Calculated properties

formula  space group  system  method  remark  result
thermal ALD of MoSi2 on Mo/Si-terminated tetragonal MoSi2(110) from MoH2Cp2, then Si2H6  -  doses: 10 Pa for 2 s then 100 Pa for 10 s, with 5 s purges  a mean-field microkinetic model on r2SCAN+rVV10//rev-vdW-DF2 (worse than guessing on published processes)  this model missed its lab check; the precursor already loosens a ligand as it lands; the model has no sink for the precursor's carbon, so any that stays limits growth; no growth of MoSi2, with solid C favoured; that may be false, as this functional puts deposition too far uphill  net Mo growth per cycle (300 °C) 0.00 atoms/nm²; net Si growth per cycle (300 °C) 0.00 atoms/nm²; net Mo growth per cycle (400 °C) 0.0055 atoms/nm²; net Si growth per cycle (400 °C) 0.011 atoms/nm²
Si(100)-2×1 fully covered by Br-Si-Si-Br dimers  -  one impact of a neutral 50 eV Ar atom, incident at 30° from the normal, on a line that passes 1.79 Å from Br 2.1 Å above the top and 1.40 Å from Si at the top, slab at 0 K  r2SCAN+rVV10 on r2SCAN geometries  not checked against measurements; one trajectory, not a mean  lasting energy change (of the relaxed slab and whatever left it, at rest, over the untouched slab and the free projectile) 3.66 eV
amorphous Ga2O3  -  Ga atom (neighbours O at 1.83, 1.83 and 1.85 Å; H at 1.60 Å; nearest metal Ga at 2.69 Å; 1.6 Å from the defect) at interstitial H (charge -1; as H on metal; nearest metals Ga at 1.6 Å, Ga at 2.0 Å, Ga at 3.1 Å, Ga at 3.6 Å and Ga at 3.6 Å)  r²SCAN  not checked against measurements; a learned potential made the glass; usually not the lowest form at this charge; without the cell's charged background, about 0.2 eV higher per unit of positive charge; with the core hole its sign may differ  initial-state Ga 1s binding-energy shift (relative to its element's mean in the defect-free film) -0.39 eV; initial-state Ga 1s binding-energy shift (relative to the same atom without the defect) -0.26 eV
gas-phase DEA pathway from SbH2(NiPr2) to the fragment anion NiPr2⁻ and its neutral counterpart SbH2  -  -  ωB97M-V//ωB97X-D3(BJ)  not checked against measurements  thermochemical threshold energy at 0 K 1.22 eV
the reaction Al(CH3CH(CH2)CH3)(EtCp)* → Al(CH3CH(CH2)CH3)* + (EtCp)* on Al/Ir-terminated IrAl(110)  -  -  harmonic transition-state theory on rev-vdW-DF2  this method missed its lab check on barriers; an adsorbate's ring lies on the surface, and has nearly left its metal  log10 of the forward rate constant in s⁻¹ (200 °C) 10.4; log10 of the forward rate constant in s⁻¹ (300 °C) 11.0; log10 of the forward rate constant in s⁻¹ (400 °C) 11.3
MoS2 (2H polytype, P63/mmc) containing 3.7×10²⁰ Te atoms per cm³ on 1% of its S lattice sites  -  neutral dopants periodically arranged in the layered bulk, cell fixed to the undoped r2SCAN+rVV10 one, spin-orbit interaction omitted  TASK on r2SCAN+rVV10 geometries  not checked against measurements  band velocity relative to the undoped band's (corrected for the array's band folding, conduction band, at the level that one electron per dopant would reach) 1.04; spectral weight kept by the unfolded band (conduction band, at the level that one electron per dopant would reach) 96 %; share of the band on Te (conduction band, at the level that one electron per dopant would reach) 0.8 %; share of the band on the replaced atom before doping (conduction band, at the level that one electron per dopant would reach) 0.3 %
GaN(10-10), with one F on each top Ga and one H on each top N  -  etch step *Ga + *NH2 + HF(g) → *Ga-F + NH3(g) (HF turning NH2 into NH3; once the site has reacted with 1 HF), 0.99 nm² cell  rev-vdW-DF2//r2SCAN+rVV10  not checked against measurements  adsorption energy before reaction (negative if bound) -0.55 eV; reaction energy (from the separated reactants to the separated products) -0.08 eV; reaction energy (from the separated reactants to the separated products, at the best site found) -0.43 eV; reaction energy (from the separated reactants to the adsorbed products, before desorption) -0.59 eV
clean In0.5Ga0.5As(110) surface  -  surface As atom (bonded to 2 In, and to O of the adsorbate; 0.2 Å above the adsorbate-free surface's top heavy atom) beside adsorbed atomic O, adsorbate coverage of 0.69 per nm²  PBEsol ΔSCF on r2SCAN+rVV10 geometries  its lab check passed, but had no case like this; the alloy is an ordered stand-in; its calibration, in a metal, may not carry over; a bond of the surface opens  core-level As 3d5/2 binding energy (from the vacuum level of the adsorbate-free surface, calibrated to one measured line) 46.16 eV
β-Si3N4  P63/m  Hf on Si's site next to a vacancy of N, on the N site with 3 Si neighbours at a mean 1.74 Å, net spin 0 μB at charge -1 and 1 μB at charge -2, in a metastable form at charge -1  HISS  this method missed its lab check  transition level above valence band (-1/-2) 5.19 eV; transition level below conduction band (-1/-2) 1.43 eV
zinc blende SiC  -  Si self-interstitial, 3C structure, net charge +2, tetrahedral (Td) configuration  PBEsol at r2SCAN's lattice  the ground state's spin is unsure; another spin is lower in r2SCAN  mean distance from Si to 4 C neighbours (for the defect's Si) 1.836 Å
tungsten nitride WN  Pm-3m, no. 221  bound B–vacancy pair, with the vacancy on the N site,, B neighboring 6 W, incl. N vacancy formation, μ_B from B2H6 with H2 as product, μ_N from pure N  PBEsol on rescaled r2SCAN geometries  not checked against measurements; a site further from the vacancy may bind it more  solution energy (without zero-point energy) 3.06 eV; solution energy (with zero-point energy from r2SCAN) 2.77 eV
AbC AcB-stacked SnSSe on ZrS2, with SnSSe ordered S-Sn-Se from the bottom  -  stacking written from the bottom layer up, anion sites capitalized, lattice mismatch fully accommodated by strain  optB86b-vdW  not checked against measurements  electrostatic potential step (vacuum above minus below) 353.6 mV; interlayer shear mode of rigid layers 18.3 cm-1; interlayer breathing mode of rigid layers 35.4 cm-1
RhSi  Pnma  interstitial P, most stable site, P takes a site of Si and pushes that atom out, P next to 6 Rh and 2 Si, host Si displaced off the lattice sites  r²SCAN  -  vibrational energy ħω of P in the fixed host (lowest of three modes) 32 meV; vibrational energy ħω of P in the fixed host (middle of three modes) 40 meV; vibrational energy ħω of P in the fixed host (highest of three modes) 45 meV
the reaction Ru(Me-amd)2(CO)2* + O* → Ru(CH3NC(CH3)NCH2)(Me-amd)(CO)2* + OH* on Ru(0001)  -  Me-amd: N,N'-dimethylacetamidinate  rev-vdW-DF2  the barrier may be far too high, as the path may not begin at the reactant's lowest pose  zero-point correction to the forward barrier -0.14 eV
hydroxylated (0001) slab of wurtzite ZnO (bridging OH: 5.6 nm⁻²)  -  C atom (in C4H9O; bonded to 3 H and C; one of 3 alike) of the adsorbed product of the step OH* + tBuOH → OtBu* + H2O, adsorbate coverage of 0.92 per nm²  HSE06 ΔSCF on r2SCAN+rVV10 geometries  not checked against measurements; the slab has an unscreened polarization field; the product may have lower forms  core-level C 1s binding-energy shift (relative to C bonded to 3 H and C in gaseous tBuOH) -1.98 eV
CH adlayer on the Ir(100) surface  -  A = 1.19 nm²  rev-vdW-DF2  the surface itself rearranges; a forced packing, past saturation  work function (14.3 per nm²) 3.67 eV; mean Bader charge per adsorbate (14.3 per nm²) -0.32 e
ScF3(100) at its fivefold site  -  ligand transfer F* + SnCl4 → Cl* + SnFCl3, which hands Cl to a top Sc atom (originally bonded to 5 F), 1.62 nm² cell  rev-vdW-DF2//r2SCAN+rVV10  r2SCAN+rVV10 missed its lab check on barriers; no saddle was found  activation barrier (from the adsorbed state) 1.63 eV; overall barrier (largest rise from any state to a later one, desorption included) 1.63 eV
Co(CO)4(ads) → Co(CO)3(ads) + CO(ads) on the Si-terminated (111) surface of CoSi2 at a CH3 precoverage of 5.4 nm⁻²  -  A = 1.12 nm²  r2SCAN+rVV10//rev-vdW-DF2  the same calculation in rev-vdW-DF2 missed its lab check on clean surfaces' barriers; the surface itself rearranges; any barrier to entering the layer is left out; only an estimate, as no saddle converged  energy of the transition state relative to the gas-phase reactant -1.62 eV
clean Au(111)  -  Cl atom (in Cl3Ti; bonded to Ti; one of 3 alike) of the adsorbed product of the step TiCl4 → TiCl3* + Cl*, adsorbate coverage of 0.86 per nm²  r2SCAN ΔSCF on r2SCAN+rVV10 geometries  its lab check passed, but had no case like this; the real surface's full reconstruction is left out; the product may have lower forms  core-level Cl 2p3/2 binding energy (from the Fermi level, calibrated to one measured line) 198.19 eV
hydroxylated rutile SnO2(110) with terminal OH at 4.7 nm⁻² and bridging OH at 4.7 nm⁻²  -  reaction O-In(acac)2* + H2O → O-In(OH)(acac)* + Hacac (co-reactant's ligand exchange; following O-H* + In(acac)3 → O-In(acac)2* + Hacac; the grafted In is bonded to one O and one OH of the surface), surface supercell of 1.29 nm²  rev-vdW-DF2//r2SCAN+rVV10  not checked against measurements; other bonds change too; sensitive to the slab's thickness  reaction energy (from the separated reactants to the separated products) 0.41 eV; reaction energy (from the separated reactants to the adsorbed products, before desorption) -0.59 eV; desorption energy of the gaseous product 1.01 eV
amorphous oxide of Ga and Zn in the atomic ratio 1:1  -  Zn atom (bonded to 4 O; 3.33 Å from the defect) at an O vacancy (charge 0; the missing O was bonded to 1 Ga and 2 Zn; nearest metals Ga at 1.5 Å, Zn at 1.8 Å, Zn at 2.1 Å, Ga at 2.8 Å and Ga at 3.3 Å)  HSE06 on r2SCAN geometries  such values missed their lab check; a learned potential made the glass  quadrupole coupling C_Q of ⁶⁷Zn 21.7 MHz
cubic CaF2  -  Pt interstitial  HSE  a lower state may be missing; the guest may have taken a host atom's site; spin-orbit coupling matters here, and is left out; less sure for a partly filled d or f shell; a charge may not be stable; the host's gap may be too narrow; this method missed its lab check  transition level above valence band (+3/+2) 2.29 eV; transition level below conduction band (+3/+2) 7.15 eV
CH3 adsorbed on Al-terminated RuAl(100) precovered with 2.5 acac per nm²  -  1.61 nm² cell, acac: acetylacetonate  r2SCAN+rVV10//rev-vdW-DF2  the same calculation in rev-vdW-DF2 missed its lab check on clean surfaces  adsorption energy (negative if bound) -2.11 eV
monoclinic HfO2  -  In dopant on a Hf site complexed with the Cu interstitial, charge +1, spin 1/2, about C1 symmetry, nucleus: Hf with 7 O at 2.04 to 2.25 Å, 3.78 Å from the atom with the most spin  HSE  -  net spin on the atom (in its Voronoi cell) 0.003 electrons; net d spin on the atom (in its PAW sphere) 0.002 electrons
monoclinic ZrO2  P21/c, no. 14  Al dopant on a Zr site complexed with a Ge dopant on a Zr site, charge 0, spin 1/2, about C1 symmetry, nucleus: O with 1 Al at 1.93 Å and 1 Zr at 2.21 Å, with the most spin  HSE  a lower, rearranged state exists  isotropic ¹⁷O hyperfine coupling a -52.4 MHz; axial ¹⁷O hyperfine coupling b (A∥ = a + 2b) -124 MHz; quadrupole coupling eQVzz/h of ¹⁷O -14.0 MHz; field-gradient asymmetry η 0.44; net spin on the atom (in its Voronoi cell) 0.820 electrons; net s spin on the atom (in its PAW sphere) 0.013 electrons
O_i point defect near the interface of a-HfO2 on a-InGaZn4O7  -  interface 2, 1.6 Å deep in a-HfO2, charge +2 bonded to 1 O, charge -2 bonded to 1 Hf + 1 In + 2 Zn  HSE  one site in one model; a metastable level; its depth differs with its charge; this method missed its lab check  transition level above valence band of amorphous InGaZn4O7 (+1/0) 1.95 eV; transition level below conduction band of amorphous InGaZn4O7 (+1/0) 0.52 eV; transition level above valence band of amorphous HfO2 (+1/0) 1.92 eV; transition level below conduction band of amorphous HfO2 (+1/0) 3.63 eV
bare W(110)  -  ordered monolayer of the alcohol C10H5F17O (R-OH → RO* + ½ H2, R = 1H,1H,2H,2H-perfluorodecyl), 2.83 molecules per nm², 1 per cell  rev-vdW-DF2  this kind of calculation missed its lab check; such changes were mostly too negative  change in work function on coating -0.77 eV
initially bare ZrN(100), after replacing 9.5 N per nm² by 3 F each  -  removal of one surface atom as ZrF2(g), cell area 0.84 nm²  rev-vdW-DF2//r2SCAN+rVV10  not checked against measurements; a rebuilt layer, which a real surface needn't reach; an upper bound; its electronic state is in doubt  removal energy (at the easiest site found, with any ligands taken from the surface) 4.82 eV
amorphous oxide of In and Zn in the atomic ratio 1:3  -  O atom (bonded to 2 In and 2 Zn; 2.61 Å from the defect) at an O vacancy holding one H (charge -1; as H on metal; the missing O was bonded to 1 In and 3 Zn; nearest metals Zn at 1.3 Å, In at 2.0 Å, Zn at 2.1 Å, Zn at 2.3 Å and Zn at 3.1 Å)  LAK on r2SCAN geometries  such values missed their lab check; a learned potential made the glass; it may ionize in a larger cell; metals trap two of the electrons, and in HSE06 such forms are almost never as stable as charge +1  quadrupole coupling C_Q of ¹⁷O -2.33 MHz
clean AlN(10-10) surface  -  surface Al atom (bonded to 3 N, and to Cl of the adsorbate; level with the adsorbate-free surface's top heavy atom; one of 2 alike) beside reacted Si2Cl6 (split into Cl4Si2 (on Al and N) and 2 × Cl (on Al)), adsorbate coverage of 1.08 per nm²  HSE06 ΔSCF on r2SCAN+rVV10 geometries  its lab check passed, but had no case like this; its calibration, in a metal, may not carry over; other products may be lower  core-level Al 2p3/2 binding energy (from the vacuum level of the adsorbate-free surface, calibrated to one measured line) 79.20 eV
clean AlAs(110)  -  neutral S atom on As's site, 1.36 nm² cell  r2SCAN+rVV10  -  mean length of the S atom's bonds to the host (in the top atomic layer) 2.34 Å; mean length of the S atom's bonds to the host (in the second atomic layer) 2.44 Å; mean length of the S atom's bonds to the host (in the third atomic layer) 2.47 Å; mean length of the S atom's bonds to the host (in the fourth atomic layer) 2.46 Å; mean length of the S atom's bonds to the host (in the sixth atomic layer) 2.46 Å
amorphous In-Ga-Zn oxide (In:Ga:Zn = 1:4:1)  -  Ga atom (bonded to 4 O; 3.60 Å from the defect) at an O vacancy holding two H (charge 0; as two H on metals; the missing O was bonded to 1 In, 1 Ga and 1 Zn; nearest metals Ga at 1.7 Å, Zn at 2.1 Å, In at 2.3 Å, Ga at 3.3 Å and Ga at 3.7 Å)  HSE06 on r2SCAN geometries  such values missed their lab check; a learned potential made the glass  quadrupole coupling C_Q of ⁷¹Ga -15.6 MHz